DFT results

r²SCAN+U+rVV10 run on Mn2SnCl6 [P-31m] finished: rate of change of the band gap with pressure = -17.4 meV/GPa, theoretical volumetric deformation potential of the energy gap = 0.71 eV, theoretical change in the smallest direct energy gap per unit volumetric strain = 0.72 eV, volume dependence of the magnetic moment, ∂ln m/∂ln V = 0.02, modulus of hydrostatic compression = 40.9 GPa
r²SCAN run on AlYSi [Cmcm, orthorhombic] finished: σ_abs/V for a small spherical nanoparticle in water at λ = 400–700 nm = 11 μm²/μm³, σ_abs/V for a small spherical nanoparticle in water at λ = 700–1350 nm = 4.5 μm²/μm³
r²SCAN run on In₃CuCa₄ [P4/mmm, tetragonal] finished: σ_abs/V for a small spherical nanoparticle in water at λ = 400–700 nm = 29 μm²/μm³, σ_abs/V for a small spherical nanoparticle in water at λ = 700–1350 nm = 6.0 μm²/μm³
r²SCAN run on Pd₃Mg₄As [R3̄m, rhombohedral] finished: 450 nm reflectance = 58 %, 550 nm reflectance = 63 %, 633 nm reflectance = 65 %, 650 nm reflectance = 65 %